Calculated properties

## AlCsSiO4 (space group Pna21)
r2SCAN meta-GGA results
elastic constant C11: 50.8 GPa
elastic constant C12: 44.7 GPa
elastic constant C13: 39.6 GPa
elastic constant C22: 100 GPa
elastic constant C23: 23.0 GPa
elastic constant C33: 128 GPa

## Al4GeS7 (space group Pmn21)
r2SCAN meta-GGA results
elastic constant C44: 9.6 GPa
elastic constant C55: 7.4 GPa
elastic constant C66: 16.8 GPa

## C5H11KO8S (space group P21)
r²SCAN+rVV10 and r²SCAN results
elastic constant C44: 6.2 GPa
elastic constant C55: 11.5 GPa
elastic constant C66: 11.6 GPa
elastic constant C15: -0.7 GPa
elastic constant C25: -4.0 GPa
elastic constant C35: -3.1 GPa

## NiKP3O9 (space group R3)
r²SCAN+U and HSE06 results
elastic constant C15: -2.5 GPa

## Al5AgSe8 (space group P-42m)
r²SCAN+rVV10 and r²SCAN results
elastic constant C11: 68.0 GPa
elastic constant C12: 44.4 GPa
elastic constant C13: 27.9 GPa
elastic constant C33: 49.8 GPa
elastic constant C44: 17.4 GPa
elastic constant C66: 42.4 GPa

## LaScMoO6 (space group P312)
r2SCAN meta-GGA results
elastic constant C11: 251 GPa
elastic constant C12: 132 GPa
elastic constant C13: 92.3 GPa
elastic constant C33: 155 GPa
elastic constant C44: 49.6 GPa
elastic constant C15: -19.3 GPa

## CuK2P2O7 (space group P-421m)
r²SCAN and HSE06 results
elastic constant C11: 136 GPa
elastic constant C12: 49.1 GPa
elastic constant C13: 25.1 GPa
elastic constant C33: 58.6 GPa
elastic constant C44: 20.5 GPa
elastic constant C66: 46.0 GPa

## Cs2Se3 (space group Cmc21)
r²SCAN+rVV10 and r²SCAN results
elastic constant C44: 6.5 GPa
elastic constant C55: 9.9 GPa
elastic constant C66: 10.5 GPa